Within HSE06+BSE, Ge2O7ScY (C2, monoclinic) is found to have a refractive index at 589 nm with excitons of 1.939.

Within DFT (LDA), Sn2PbGeSe8 (P2/m) (+3% shear strain between [100] and [010]) is found to have a density of states within about 0.4 eV of the Fermi level of 0.558 states/eV per atom.

HgMg2O3 (C2/c, monoclinic) was studied in DFT-PBEsol, where its bulk modulus equals 140 GPa.

Within DFT-r2SCAN, InIrSrTi (F-43m, cubic) (remark: doubtful) is found to have a hole mass (harmonic mean over directions) of 0.591 m_e.

Within PET-OMat-S (machine-learned potential), Ba2Ca6LaSr3 (I4mm, tetragonal) (remark: doubtful: the cell and its end members may not have kept one structure) is found to have an energy of mixing from BaSr2Ca3 and BaLa2Ca3 in the P4/mmm structure of 11.38 meV/atom.

Within DFT-HSE06, NiAs-type AlAs (P6_3/mmc, hexagonal) ((0001) in-plane biaxial strain of +2.4%, no out-of-plane cell relaxation) is found to have a density of states within about 0.2 eV of the Fermi level of 0.136 states/eV per atom, an energy relative to the unstrained cell of 13.20 meV/atom and a mean in-plane stress, positive in tension of 4.757 GPa.

Within SCAN, L10 IrMn (P4/mmm) (+2.25% uniaxial strain along [001], other dimensions held) is found to have a calculated band gap of 0.0 eV.

Within DFT-r2SCAN, CdO6STi (P312, trigonal) is found to have a formation energy of -1.8 eV/atom.